| crystal | symmetry | case | functional | calculated band gap [eV] |
|---|---|---|---|---|
| trigonal Ni2AgSn2 | P3m1 | - | hybrid DFT (HSE06) | 0.00 |
| rhombohedral In3Al4P7 | R3m | - | HSE12s+SOC | 1.92 |
| orthorhombic Ga3AlN2P2 | Cmm2 | - | HISS | 0.81 |
| ZrPd2Zn | P63/mmc | - | hybrid DFT (HSE06) | 0.00 |
| tetragonal La4Ag2O | I4/mmm | constrained to the La4Cu2O lattice | HSE12s | 0.00 |
| tetragonal BaCu2As2 | P4/nmm | constrained to the BaCu2Sb2 lattice | OFR2 | 0.00 |
| orthorhombic MgZnYSi2 | Pmmm | - | optB88-vdW | 0.00 |
| tetragonal GeSi5 | I-4m2 | uniaxial strain ∥ [110]: -1% | hybrid DFT (HSE06) | 1.00 |
| hexagonal Y2CN2O2 | P63/mmc | - | mBEEF | 4.65 |
| rhombohedral Ba4N2HBr | R-3m | -1.5% (0001) biaxial strain | DFT-PBEsol | 0.96 |
| Na2CaPbCl6 | R3 | - | DFT (LDA) | 4.06 |
| trigonal Ca3Mg2Cu2P4 | P-3m1 | - | optPBE-vdW | 0.45 |